DFT results

Task: estimate the r2SCAN meta-GGA result for the Pd-Ga compound PdGa₂ in Fm3̄m (remark: with most of the surface rearranged).
Answer: elongation of the crystal's equilibrium form 1, flatness of the equilibrium crystal shape 1, weighted surface energy γ̄ (Wulff shape) 1.00 J m-2, nanoparticle formation energy (size 5 nm) -0.304 eV per atom, Wadell sphericity of the Wulff polyhedron 0.98 and area fraction of {100} facets in the Wulff shape 0.0 %